DFT results

compound  space group  method  formation energy [eV per atom]
cubic MgNi4Sb  F-43m  r²SCAN  -0.07
monoclinic CuAuO2  C2/m  r²SCAN  -0.46
Sc2CrMn3  P63/mmc  r²SCAN  -0.10
MoPt2Ge2Si  Pmc21  r²SCAN  -0.46
orthorhombic CsHgSbTe3  Cmc2_1  r²SCAN+rVV10  -0.51
LuMn2O5  Pbam  r²SCAN+U  -2.65
monoclinic RhTi6S12  C2/m  r²SCAN  -1.45
triclinic C17H19NO2  P-1  r²SCAN+rVV10  -0.12
orthorhombic Ba6Au2Al  Immm  r²SCAN  -0.40
SrRh4Bi12  Im-3  r²SCAN+rVV10  -0.29
orthorhombic AgPO3 (silver metaphosphate)  Pnma  r²SCAN  -1.65
trigonal KIrZnH6  P312  r²SCAN  -0.28
orthorhombic InNpO4  Cmmm  r²SCAN  -2.67
rhombohedral CeAg2TeO6  R-3  r²SCAN  -1.59
orthorhombic RbPaNpO6  Imma  r²SCAN  -3.19
orthorhombic V2MnGa  Immm  r²SCAN  -0.25